First-principles data

At the r2SCAN level, a substitutional gallium atom in C in Fd-3m, no. 227 (charge state -1) shows a shortest Ga–C distance around Ga (×4) of 1.78 Å and a Ga–C bond-stretching force constant (4 nearest C neighbours) of 26.1 eV/Å². At the B3LYP-D4/C-PCM level, the second transition state in the aqueous cleavage of the Si-N bond of SiF3-NHSiH3 (a cluster model of silicon nitride) by HF2⁻ with NH4⁺ (3 further explicit waters, etchant at 1 mol/L, its parts already together, associative path; at this point: 2 H transfers) shows a distance between the central Si and the leaving N of 1.781 Å and an imaginary frequency magnitude of 997 cm⁻¹. At the r2SCAN level, W substituting for Al at the Σ3 (112)[1-10] symmetric tilt grain boundary in CsCl-type IrAl (one solute atom per 0.88 nm²) (remark: not checked against measurements) shows an effect of solute on work of separation, per solute atom, Rice-Wang (positive = cohesion-enhancing, negative = embrittling), ground-state solute site on either fracture surface of -1.20 eV, a ΔW_sep (solute at its lowest-energy fracture-surface site) of -0.22 J m-2 and an E_seg^FS (substitutional in bulk IrAl → lowest-energy site on either fracture surface, negative = bound) of -2.73 eV. According to transition-state theory on HSE06-D3(BJ)//r2SCAN+rVV10, the reaction N-[C2H6ClSi]* + Ru(EtCp)2 → N-Ru(EtCp)* + [C2H6ClSi]EtCp (Ru(EtCp)2 = bis(ethylcyclopentadienyl)ruthenium) at a full inhibitor layer of dichlorodimethylsilane (bound by SiMe2Cl2 + H* → SiC2H6Cl* + HCl; 2.6 per nm²), less one molecule per cell, on amorphous Si3N4 with 4.3 NH2 and 4.3 NH per nm² (1.16 nm² cell, gas at 10 Pa) (remark: not checked against measurements; from a constrained structure, not a true saddle; its edge-sharing tetrahedra may be unusually reactive; one patch of a glass that a learned potential made; the final products' energy is unknown; the slab has a lower form; with estimated vibrations) has a log10 of the net rate per site in s⁻¹ at 150 °C, ignoring competing reactions of -63.8, a log10 of the net rate per site in s⁻¹ at 250 °C, ignoring competing reactions of -51.9 and a log10 of the net rate per site in s⁻¹ at 350 °C, ignoring competing reactions of -43.8. According to r2SCAN+rVV10, the reaction Ru(tmm)(CO)3 → Ru(tmm)(CO)2* + CO* (Ru(tmm)(CO)3 = tricarbonyl(trimethylenemethane)ruthenium) at a full inhibitor layer of trimethoxy(propyl)silane (bound by Si(nPr)(OMe)3 → SiC6H15O3* + ½ H2; 1.8 per nm²) on bare Pt(111) (1.67 nm² cell) (remark: not checked against measurements; from a constrained structure, not a true saddle; the inhibitors move aside, over an unknown barrier; the top may be a constrained point on the way into the layer) has a transition-state level, with the zero of energy at the separated reactants of -0.57 eV and an increase in TS energy caused by the inhibitor, relative to the uninhibited surface, each at its best site of 3.12 eV. At the RPBE//r2SCAN+rVV10 level, the reaction In(CH3)3(g) → In(CH3)2* + CH3* (dissociative adsorption) at the two atoms of one dimer (bare Si and bare Si) on otherwise Cl-covered Si(001)-2×1 (2.36 nm² cell) (remark: not checked against measurements) shows an energy change on forming the product from the separated reactants of -2.22 eV. At the optB88-vdW//rev-vdW-DF2 level, *CCCHCHO + *O → *CCCHCO + *OH on Cu(111) (remark: not checked against measurements) shows a reaction energy E_rxn, non-interacting separate adsorbates of 0.38 eV. At the ωB97M-V/SMD//B3LYP-D4 level, the second transition state in the aqueous cleavage of the Si-Si bond of Si(OH)F-Si on an edge of a ten-atom cage cut from silicon and capped with H, as on a (100) face (a cluster model of silicon) by OH⁻ (3 further explicit waters, etchant at 1 mol/L, associative path; at this point: Si-Si breaks) shows a Wiberg bond index of the Si–Si bond to the leaving group of 0.32, an IAO atomic charge at the Si centre of 1.49 e and an IAO partial charge of the leaving silicon atom of -0.35 e. At the ωB97X-D3(BJ) level, gaseous Sn(NMe2) (name: (dimethylamido)tin) shows a tin–nitrogen distance of 2.012 Å. At the PBE0-D3(BJ)//ωB97X-D3(BJ) level, gaseous GeCl2Br2 (name: dibromodichlorogermane) shows a vertical IE of 10.71 eV. According to scalar-relativistic r2SCAN, a neutral He atom interacting with a neutral Ru atom in vacuum (lowest of the calculated electronic states) has an energy separation of the two lowest-lying electronic configurations found at an internuclear distance of 2.6 Å of 0.05 eV, an energy separation of the two lowest-lying electronic configurations found at an internuclear distance of 2.8 Å of 0.03 eV and an energy separation of the two lowest-lying electronic configurations found at an internuclear distance of 3 Å of 0.02 eV. At the optB88-vdW//r2SCAN+rVV10 level, the reaction O-H* + Ru(tmm)(CO)3 → O-Ru(CO)3(tmm·H)* (Ru(tmm)(CO)3 = tricarbonyl(trimethylenemethane)ruthenium) at a full inhibitor layer of acetylacetone (enol) (bound by Hacac + OH* → C5H7O2* + H2O; 3.1 per nm²), less one molecule per cell, on a-Ta2O5 (4.7 OH/nm²) (surface cell area 1.27 nm²) (remark: not checked against measurements; one patch of a glass that a learned potential made; the slab has a lower form) shows a transition-state level, with the zero of energy at the separated reactants of 0.14 eV, an energy barrier with respect to the adsorbed state of 1.21 eV, an increase in TS energy caused by the inhibitor, relative to the uninhibited surface, each at its best site of 0.07 eV and a ΔEr for forming the adsorbed products from the non-interacting reactants of -0.75 eV.